DFT results

Tb2GeSi (space group Amm2)
functional: DFT (PBEsol)
volume per atom: 21.7 Å^3/atom

Mo7Ta (space group C2/m, #12)
functional: DFT (r2SCAN)
net spin moment: 0.00 Bohr magnetons per atom

GeO8Ti3 (space group P2/m, #10)
functional: r2SCANh
net spin moment: 0.00 Bohr magnetons per atom

Dy(HCO2)3 (space group R3m, #160)
functional: r2SCAN+rVV10
E_f: -1.58 eV atom⁻¹

Ba4O10Ti3 (space group Fmm2, #42)
functional: r2SCANh
calculated direct gap E_g^dir: 3.86 eV
calculated band gap with SOC: 3.62 eV
D_calc: 6.00 g/cm³
energy above the convex hull of competing phases: 3 meV per atom

La2N3W (space group C2/c, #15), temperature: 300
functional: DFT (r2SCAN)
remark: without scattering by electrons; metallic, and in good metals electrons carry most of the heat; the lattice part leaves out scattering by electrons, so may be too high
r2SCAN Boltzmann-transport lattice thermal conductivity κ_l along the best-conducting direction at room temperature: 6.52 W m-1 K-1
isotropic average of the lattice thermal conductivity tensor at room temperature without isotopic disorder (phonon Boltzmann equation, r2SCAN meta-GGA): 6.08 W m-1 K-1
lattice thermal conductivity κ_a at room temperature from r2SCAN BTE calculations: 6.39 W m-1 K-1
component of the lattice thermal conductivity tensor along b at room temperature (DFT-r2SCAN, BTE): 6.21 W m-1 K-1
κ_ph ∥ c (300 K, BTE, r2SCAN): 5.56 W m-1 K-1

Mo2Ta (space group Fd-3m, #227)
functional: r2SCAN+rVV10
D_calc: 12.27 g/cm³
energy above the convex hull of competing phases: 233 meV per atom
cohesive energy: 6.73 eV atom⁻¹
D(E_F): 1.00 per eV per atom

MgHg3S4 (space group P-43m)
functional: r2SCAN+rVV10
D_calc: 6.32 g/cm³
energy above the convex hull of competing phases: 54 meV per atom
cohesive energy: 2.60 eV atom⁻¹